Simulation summary

[DFT-r2SCAN] InAs in I4/m, tetragonal (remark: doubtful): electronic density of states near the Fermi level (within about 0.2 eV) = 0.429 states/eV per atom
[DFT-r2SCAN] SnPb5Si2 in Amm2: electronic density of states near the Fermi level (within about 0.2 eV) = 0.182 states/eV per atom
[DFT-r2SCAN] TiMnNiAl in F-43m: electronic density of states near the Fermi level (within about 0.2 eV) = 0.105 states/eV per atom
[DFT-PBEsol] NbRuAl in Cmcm, orthorhombic, on the lattice of ZrRuAl: electronic density of states near the Fermi level (within about 0.2 eV) = 0.584 states/eV per atom, free-carrier plasma energy averaged over all directions = 3.968 eV, directionally averaged resistivity–mean free path product = 14.42 10⁻¹⁶ Ω m²
[DFT-HSE06] SrPdAg4 in F-43m: electronic density of states near the Fermi level (within about 0.2 eV) = 0.211 states/eV per atom
[LAK] PdAuCu in I4mm, on the lattice of PdAuAg: electronic density of states near the Fermi level (within about 0.2 eV) = 0.417 states/eV per atom, Fermi velocity averaged over the Fermi surface = 6.826 10⁵ m/s
[HISS] δ-AuSn in P6₃/mmc, hexagonal: electronic density of states near the Fermi level (within about 0.2 eV) = 0.294 states/eV per atom, Fermi velocity averaged over the Fermi surface = 13.12 10⁵ m/s
[DFT (LDA)] Pt₃Se₄Te₂ in P3m1, trigonal, at 1 GPa: electronic density of states near the Fermi level (within about 0.2 eV) = 0.346 states/eV per atom
[optB88-vdW] Ag₃Bi in Pmmn, orthorhombic, on the lattice of Ag3Sb: electronic density of states near the Fermi level (within about 0.2 eV) = 0.280 states/eV per atom
[r2SCAN+SOC] IrAg₇ in Fm-3m, cubic, +1.5% biaxial strain in the (001) plane: electronic density of states near the Fermi level (within about 0.2 eV) = 0.402 states/eV per atom, E(ε) − E(0) = 2.147 meV per atom, average of the two in-plane principal stresses (tension taken as positive) = 1.278 GPa
[optB86b-vdW] AgFeSb in P4/nmm, tetragonal: electronic density of states near the Fermi level (within about 0.2 eV) = 0.553 states/eV per atom, DOS spin polarization near EF = -30.61 %, maximum local spin moment = 2.495 μB
[DFT-r2SCAN] B19 WIr, +1.5% biaxial strain in the (100) plane: electronic density of states near the Fermi level (within about 0.2 eV) = 0.627 states/eV per atom, Fermi velocity averaged over the Fermi surface = 5.656 10⁵ m/s, E(ε) − E(0) = 13.89 meV per atom, average of the two in-plane principal stresses (tension taken as positive) = 9.592 GPa
[r2SCAN+SOC] Au₂AgZn in P4/mmm, tetragonal, at 4 GPa: electronic density of states near the Fermi level (within about 0.2 eV) = 0.258 states/eV per atom, Fermi velocity averaged over the Fermi surface = 11.79 10⁵ m/s
[AM05] Hf₂VMo₂ in R-3m, rhombohedral, +3.6% uniaxial strain along [11-20], other dimensions held: electronic density of states near the Fermi level (within about 0.2 eV) = 1.119 states/eV per atom
[DFT-PBEsol] W₂VSi₆ in Fmmm, orthorhombic: electronic density of states near the Fermi level (within about 0.2 eV) = 0.314 states/eV per atom, VRH shear modulus G = 173.6 GPa, Young's modulus (Voigt–Reuss–Hill average) = 410.8 GPa, ν_VRH = 0.184, polycrystalline longitudinal sound velocity = 7.361 km s⁻¹, speed of sound (shear waves, polycrystal) = 4.583 km s⁻¹
[LDA+SOC] D019 WCo3 in P63/mmc, -2% uniaxial strain along [0001]: electronic density of states near the Fermi level (within about 0.2 eV) = 0.942 states/eV per atom, maximum local spin moment = 0.171 μB, maximum absolute site-resolved orbital moment m_orb = 0.007 μB